Simulation summary

At the r2SCAN level, a Zn atom (bonded to 4 O; 2.90 Å from the defect) at interstitial H (charge +1; as a hydroxyl; nearest metals Zn at 2.4 Å, In at 2.7 Å, In at 2.9 Å, Zn at 2.9 Å and In at 2.9 Å) in InGaZnO4 in the amorphous phase (remark: such values missed their lab check; a learned potential made the glass; includes a lasting rearrangement of the glass) shows a ⁶⁷Zn quadrupole coupling C_Q (eQV_zz/h) of 12.6 MHz and an asymmetry parameter of the nuclear quadrupole interaction of 0.58.